Computed values

NiAg6Zn (space group No. 123) was studied in PBEsol+DMFT, where its theoretical Eg equals 0.00 eV.
mercurous sulfate (space group No. 13) was studied in HSE06@PBE, where its theoretical Eg equals 3.03 eV.
Within LDA, WCr(001) surface (space group No. 129) (thickness t = 12.0 Å) is found to have a theoretical Eg of 0.00 eV.
Within LDA, the (110) surface of SrLaCoH6 (space group F-43m) (7.7 Å film) is found to have a theoretical Eg of 0.00 eV.
Within HSE06, NiAuSn8Sb10 (space group Cmmm) is found to have a theoretical Eg of 0.00 eV.
Cs2GeF2Cl4 (space group I4/mmm) was studied in HSE06, where its theoretical Eg equals 4.76 eV.
Within HSE06, SrPdNiZn(11-20) surface (space group No. 160) (thickness t = 8.5 Å) is found to have a theoretical Eg of 0.00 eV.
Within GGA-PBEsol, Rb2TlCl5 (space group No. 107) is found to have a theoretical Eg of 2.03 eV.